* cubic silicon nitride: r2SCAN meta-GGA total energy with respect to the P63/m structure 167.0 meV atom⁻¹
* gamma-germanium nitride (Fd3̄m): DFT (PBEsol) (remark: doubtful) total energy with respect to the P63/m structure 17.62 meV atom⁻¹
* hexagonal silicon pyrophosphate (P6₃/m), initial structure: P63: SCAN (remark: doubtful: it includes the strain energy of another functional's geometry) total energy with respect to the P63/m structure -1.21 meV atom⁻¹
* spinel Sn3N4 (Fd-3m): LAK (remark: doubtful: it includes the strain energy of another functional's geometry) total energy with respect to the P63/m structure -82.09 meV atom⁻¹
* cubic Si₃Sb₄ (Fd3̄m): DFT (PBE) total energy with respect to the P63/m structure -9.83 meV atom⁻¹
* cubic Sn₃As₄ (Fd3̄m): DFT (PBE) total energy with respect to the P63/m structure -18.40 meV atom⁻¹